formula; space group; system; theory; work function φ [eV]
BaPt3Zn2; P6/mmm; (21-31) surface; r2SCAN meta-GGA; 3.58
Se4Ti3(11-20) slab; P6_3/m; -; r²SCAN+D4; 4.62